First-principles data

Compound  Space group  System  Functional  Remark  Result
θ-Al<sub>2</sub>O<sub>3</sub>  No. 12  Hf<sub>Al</sub>-Si<sub>Al</sub> complex, charge +1, spin 1/2, on the Al site with 4 O at a mean 1.77 Å and the Al site with 6 O at a mean 1.93 Å, about Cs symmetry  DD-PBE0 on HSE06 geometries  this charge is never the stable one  total spin population on the Al atoms 0.20 electrons; total spin population on the Hf atoms 0.44 electrons; total spin population on the O atoms 0.35 electrons; total spin population on the Si atoms 0.00 electrons
2H-AlN  -  Ti<sub>Al</sub>-Zr<sub>Al</sub> complex, charge +1, spin 1/2, about Cs symmetry  r2SCAN on HSE06 geometries  -  total spin population on the Al atoms 0.06 electrons; total spin population on the N atoms 0.12 electrons; total spin population on the Ti atoms 0.75 electrons; total spin population on the Zr atoms 0.07 electrons